{"formula": "GeSi2O6", "sg": "C222", "xc": "WC", "remark": "doubtful", "hole eff. mass (directional harmonic avg.) [m0]": 2.920}
{"formula": "(100) Co6Ir surface", "sg": "C2/m", "case": "8.2 Å thick layer", "xc": "MACE-MPA-0 (machine-learned potential)", "surface energy γ [J/m^2]": 2.32}
{"formula": "CoIrSi2", "case": "(001)-oriented slab, approx. thickness 9 Å, Pt instead of the outermost Ir", "xc": "MS2", "WF [eV]": 4.85}
{"formula": "Cr4NiSe8Zn", "sg": "F-43m", "xc": "DFT-PBE", "remark": "doubtful", "calculated band gap Eg [eV]": 0.00}
{"formula": "GaSb3Se2Te4", "case": "two-dimensional (2D) nanosheet", "xc": "DFT-PBEsol", "remark": "doubtful", "electron affinity χ [eV]": 4.81}
{"formula": "Pt3SSe5", "sg": "P3m1", "case": "Cl incorporated on the S sublattice (Cl_S), on 1 of 4 sublattice sites", "xc": "GFN1-xTB (tight binding)", "density of states within about 0.4 eV of the Fermi energy [states/eV per atom]": 0.357}
{"formula": "SnSi4C5", "sg": "R3m", "xc": "PET-MAD-S 1.6 (machine-learned potential)", "atomic volume [A^3/atom]": 11.5}
{"formula": "3R-MoS2", "case": "two-dimensional (2D) nanosheet, 3-layer", "xc": "rVV10", "calculated band gap Eg [eV]": 0.92}